Simulation summary

[r2SCAN-D4//PBE0-D3(BJ)] gas-phase reaction PhEt → cyclo[C(CH2)CHCHCHCHCH] + CH3, PhEt: ethylbenzene: reaction enthalpy at 298 K = 286.4 kJ/mol
[RPBE-D3//r2SCAN+rVV10] ethylene glycol adsorbed on α-cristobalite SiO2(101) with 4.9 single silanols per nm², adsorbed without dissociation, 0.61/nm² (remark: the same calculation in r2SCAN+rVV10 missed its lab check): adsorption energy (negative if bound) = -0.82 eV
[transition-state theory on RPBE//r2SCAN+rVV10] Cu (111) surface, no adsorbates, etch step CH3Cl(g) → CH3 (on 3 Cu) + Cl (on 3 Cu) (CH3Cl breaking its C-Cl bond), periodic surface cell, 0.88 nm² in area (remark: not checked against measurements): log10 of the rate of crossing the barrier in s⁻¹ (from the gas at 1 Torr, per free site, 25 °C) = -14.7, log10 of the rate of crossing the barrier in s⁻¹ (from the gas at 1 Torr, per free site, 250 °C) = -6.8, log10 of the rate of crossing the barrier in s⁻¹ (from the gas at 1 Torr, per free site, 600 °C) = -2.4
[scalar-relativistic ωB97M-V] free pair of neutral tellurium and thallium atoms, energies in the center-of-mass system, classical scattering by the repulsive branch of the lowest state identified (remark: not checked against measurements): momentum-transfer cross section (at 100 eV) = 5.97 Å², momentum-transfer cross section (at 300 eV) = 3.97 Å², momentum-transfer cross section (at 1000 eV) = 2.32 Å², momentum-transfer cross section (at 3000 eV) = 1.29 Å²
[r2SCAN on HSE06 geometries] monoclinic ZrO2 in P21/c, Si on Zr's site, charge -1, spin 1/2, about C1 symmetry, nucleus: O with 3 Zr at 2.06 to 2.17 Å, 2.82 Å from the atom with the most spin: quadrupole coupling eQVzz/h of ¹⁷O = -0.99 MHz, net spin on the atom (in its Voronoi cell) = 0.031 electrons
[PBE0-D3(BJ)] the gas-phase reaction Al(N(CH3)2)2(Me-amd) → Al(CH3NCH2)(N(CH3)2)(Me-amd) + H, Me-amd: N,N'-dimethylacetamidinate (remark: not checked against measurements): reaction enthalpy at 298 K = 355.6 kJ/mol, reaction entropy at 298 K and 1 bar = 130 J/(mol K)
[DD-PBE0] interstitial O in amorphous In-Ga-Zn oxide (In:Ga:Zn = 2:1:1), at a site where it rests at charge 0 as a peroxide ion, with O bonded to Zn at 2.09 Å, Zn at 2.13 Å, In at 2.36 Å, and O bonded to Ga at 1.95 Å, Zn at 2.08 Å, In at 2.36 Å, Fermi level at the conduction band minimum, against ½O2 (remark: a learned potential made the glass; not checked against measurements, and a related check on crystals missed; one site in one model; includes a lasting rearrangement of the glass): formation energy (charge -2) = -1.80 eV
[r2SCAN] amorphous In-Zn oxide (In:Zn = 1:3), Zn atom (bonded to 4 O; 2.38 Å from the defect) at interstitial H (charge -1; as a hydroxyl; nearest metals Zn at 2.2 Å, Zn at 2.4 Å, Zn at 2.4 Å, Zn at 2.4 Å and Zn at 2.4 Å) (remark: such values missed their lab check; a learned potential made the glass; it may ionize in a larger cell; metals trap two of the electrons, and in HSE06 such forms are almost never as stable as charge +1): quadrupole coupling C_Q of ⁶⁷Zn = -18.8 MHz, field-gradient asymmetry η = 0.63
[RPBE//rev-vdW-DF2] H loss from adsorbed CH3CH to give CH2CH* and H* on β-Mo2N(001) with Mo/N termination: activation barrier from the adsorbed reactant = 0.46 eV
[HSE06 on r2SCAN+rVV10 geometries] layered hexagonal phase of AlN with a lutetium cation fraction of 33.3%, constrained to stay flat, epitaxially strained to the (0001) plane of the wurtzite phase at +2% biaxial strain, single Al32Lu16N48 SQS (remark: not checked against measurements): highest filled level relative to the wurtzite film's (aligned at the anions) = 1.18 eV, lowest empty level relative to the wurtzite film's (aligned at the anions) = -0.37 eV
[HSE06 on r2SCAN geometries] amorphous phase of In-Ga-Zn-O with 4:2:3 cation stoichiometry, O atom (bonded to 3 In; 3.43 Å from the defect) at interstitial H (charge +1; as a hydroxyl; nearest metals Zn at 2.4 Å, In at 2.4 Å, In at 2.7 Å, In at 2.8 Å and In at 3.0 Å) (remark: such values missed their lab check; a learned potential made the glass): quadrupole coupling C_Q of ¹⁷O = 5.06 MHz
[RPBE//rev-vdW-DF2] ZnI2(ads) → ZnI(ads) + I(ads) on the Mo(110) surface (remark: this method puts whole depositions too far uphill; a bond is so stretched that an adsorbate may be little more than its pieces): reaction energy (each species adsorbed separately) = -0.46 eV
[LAK with a full core hole on r2SCAN geometries] amorphous In-Ga-Zn oxide (In:Ga:Zn = 1:1:4), O atom (neighbours Zn at 1.92 Å (which has 4 O), Zn at 1.96 Å (4 O), Zn at 1.97 Å (4 O), Zn at 2.03 Å (4 O)), defect-free, quenched sample 4, 1 eV broadening, energy scale calibrated to ZnO's measured peak (remark: not checked against measurements; a learned potential made the glass): peak cross-section of the O K-edge absorption (1st of 2 peaks) = 1.04 Mb, peak cross-section of the O K-edge absorption (2nd of 2 peaks) = 1.04 Mb
[ωB97M-V/SMD//B3LYP-D4] wet-etch step in which aqueous OH⁻ breaks the Ge-Sn bond of the GeSn cluster model GeF3-SnH3, 3 additional explicit water molecules, 1 M etchant, associative mechanism (remark: this method missed its lab check; the change with temperature is unreliable): Gibbs energy barrier at 80 °C (largest rise from the reactants or any minimum reached first) = 105.3 kJ/mol, log10 of the Eyring rate per bond in s⁻¹ (80 °C, 1 mol/L of etchant) = -2.7
[HSE06] cubic BN, H–H complex (H_{i}–H_{i}), lowest-energy configuration for each charge state (remark: not checked against measurements): relaxation volume (charge 0) = 7.5 Å³, slope of the formation energy with tensile biaxial strain in the (001) plane (charge 0) = -294 meV/%, slope of the formation energy with tensile strain under uniaxial stress along [110] (charge 0, minimum over orientations) = -209 meV/%, slope of the formation energy with tensile strain under uniaxial stress along [110] (charge 0, maximum over orientations) = -87 meV/%
[harmonic transition-state theory on optB88-vdW//rev-vdW-DF2] the reaction CF4* → CF3* + F* on Ru(0001) (remark: the same calculation in rev-vdW-DF2 missed its lab check on barriers): log10 of the forward rate constant in s⁻¹ (200 °C) = -2.3, log10 of the forward rate constant in s⁻¹ (300 °C) = 0.5, log10 of the forward rate constant in s⁻¹ (400 °C) = 2.4, log10 of the backward rate constant in s⁻¹ (300 °C, per site at unit coverages) = -6.0, log10 of the reaction probability per collision from the gas (300 °C) = -12.5
[HSE06 on r2SCAN geometries] amorphous InGaZnO4 generated with a cooling rate of 270 K/ps, O atom (bonded to 1 In, 1 Ga and 1 Zn; 2.67 Å from the defect) at an O vacancy holding one H (charge -1; as H on metal; the missing O was bonded to 2 In and 2 Zn; nearest metals Zn at 1.7 Å, Zn at 1.9 Å, In at 2.7 Å, In at 2.7 Å and Ga at 3.2 Å) (remark: such values missed their lab check; a learned potential made the glass; metals trap two of the electrons, and in HSE06 such forms are almost never as stable as charge +1; includes a lasting rearrangement of the glass): quadrupole coupling C_Q of ¹⁷O = 2.82 MHz
[DD-PBE0 on r2SCAN geometries] extra lead atom in porous organosilicate glass (SiCOH) with a 2:3 methyl-to-Si ratio, q = +2 e, Fermi level in mid-gap, arithmetic mean over the global-minimum sites of the cells (remark: not checked against measurements; the glass is a bond-switching model): solution energy (against a free Pb atom) = -0.48 eV
[r2SCAN+rVV10] originally adsorbate-free NiSi(010) (space group setting Pnma, shortest cell edge b) after an uptake of 10.6 I atoms/nm², periodic surface cell, 1.13 nm² in area (remark: a rebuilt layer, which a real surface needn't reach; from a provisional projection; the starting surface has a lower form): mean ICOHP of the intact back bonds to Ni, Si before the modification (surface Si bonded to 1 I of the added atoms) = -2.24 eV, mean ICOHP of the intact back bonds to Ni, Si after the modification (surface Si bonded to 1 I of the added atoms) = -2.27 eV
[HSE06 on r2SCAN+rVV10 geometries] a free-standing (100) film of 5 cation layers cut from polar orthorhombic (Pmn21) HfO2, indexed on a 3.4 × 5.1 × 3.8 Å cell, bare (remark: not checked against measurements; the k-mesh can miss a band edge): electron affinity (from the bulk band edge, mean of both faces) = 0.86 eV
[r2SCAN] wurtzite GaN in No. 186, N–N complex (N_{i}–N_{i}), charge +2, Cs symmetry, local vibrational mode: the highest of 8 found about its light atoms, shared by the defect's N and N (remark: the defect has a further local mode, which wasn't calculated): harmonic wavenumber = 1387 cm-1, harmonic wavenumber (¹⁵N in place of ¹⁴N at both of the defect's N) = 1343 cm-1, harmonic wavenumber (¹⁵N in place of ¹⁴N at an N 1.34 Å from the defect's N) = 1385 cm-1
[HSE06 on r2SCAN geometries] hexagonal CdS in No. 186, 1/3[-1-123](11-22) slip, interlayer distance across the slip plane: 1.34 Å (remark: not checked against measurements): unstable stacking fault energy (relaxed only along the normal) = 923 mJ/m²
[r2SCAN] Ni interstitial in a-Si3N4, midgap Fermi level (remark: not checked against measurements; a learned potential made the glass; the guest binds to a flaw of the glass in some cells): most stable charge state = 0.00 e
[PBEsol] In-doped monoclinic HfO2 (P21/c) with In on 6.25% of cation sites and charge-compensating vacancies on 1.56% of O sites, epitaxial constraint: polar phase (001), biaxial strain 0%, orientation of lowest energy for this phase, 1 SQS, Hf30In2O63 (remark: not checked against measurements): mean static permittivity (at fixed strain) = 18.0, static permittivity normal to the film (at fixed strain, with its long axis along the film's normal and its twofold axis in the film's plane) = 15.2, mean optical permittivity = 4.94, lowest principal static permittivity (at fixed strain) = 14.9, middle principal static permittivity (at fixed strain) = 19.3, highest principal static permittivity (at fixed strain) = 19.8
[transition-state theory on r2SCAN-D4//ωB97M-V] gas-phase reaction AlBr3 + H2S → AlBr2(SH) + HBr (remark: not checked against measurements; the saddle lies below the separated products; the barrier from the reactants' complex may be much higher): log10 of the rate per molecule in s⁻¹ under 100 Pa of the co-reactant (200 °C) = 2.6, log10 of the rate per molecule in s⁻¹ under 100 Pa of the co-reactant (300 °C) = 2.6, log10 of the rate per molecule in s⁻¹ under 100 Pa of the co-reactant (400 °C) = 2.7
[HSE06-D3//r2SCAN+rVV10] hydroxylated wurtzite ZnO(10-10) with 3.0 terminal OH, 3.0 bridging OH and 3.0 H2O per nm², with CO adsorbed, adsorbed without dissociation, 0.75/nm² (remark: not checked against measurements; at best metastable, as a reacted form is lower in r2SCAN+rVV10): adsorption energy (negative if bound) = -0.21 eV
[r2SCAN+rVV10] (NH2 + H)/AlN(10-10) at full coverage (one NH2 atop each surface Al, one H atop each surface N), band of the wag of NH2 bonded to Al and Hf (mixed with the twist of NH2 bonded to Al and Hf; one mode per cell) at the reacting site after the step N-H* + Hf(NMe2)4 → N-Hf(NMe2)3* + HNMe2, computational cell 0.9 nm² in area (remark: not checked against measurements; noisy force constants; the product may have lower forms): infrared intensity (per cell, field normal to the surface) = 60 km/mol
[r2SCAN] monoclinic Ga2O3, C–H complex (C_{O}–H_{i}), charge -1, at a 3-fold site of O, Cs symmetry, local vibrational mode: the highest of 4, mainly a stretch of C-H: share of the mode's kinetic energy (on the defect's H) = 0.93, share of the mode's kinetic energy (on the defect's C) = 0.07
[vdW-DF2] SiHCl3 adsorbed on a bare NiAl(110) slab, adsorbed without dissociation, 1.08/nm² (remark: the same calculation in r2SCAN+rVV10 missed its lab check; at best metastable, as a reacted form is lower in r2SCAN+rVV10): adsorption energy (negative if bound) = -0.33 eV
[ωB97M-V/SMD//B3LYP-D4] F⁻-induced Si–N bond scission in Si(NH2)F2-NHSiH3 (a cluster representing silicon nitride) in water, extra explicit waters: 3, etchant: 1 M, mechanism: associative, path: alternative to the lowest found (remark: this method missed its lab check; ωB97M-V's Si-N barriers are far below those from measured etch rates): Gibbs energy barrier at 25 °C (largest rise from the reactants or any minimum reached first) = 63.0 kJ/mol
[ωB97X-D3(BJ)] gaseous PH2I, name: iodophosphine: Hirshfeld charge on the P atom = 0.07 e, Hirshfeld charge on each H atom = 0.00 e, Hirshfeld charge on the I atom = -0.07 e
[PBE0-D3(BJ)//ωB97X-D3(BJ)] the gas-phase dissociative ionization e⁻ + ReO2(NMe2) → ReO2⁺ + NMe2 + 2 e⁻ (remark: not checked against measurements; a ground state's spin is unsure): thermochemical threshold energy at 0 K = 13.62 eV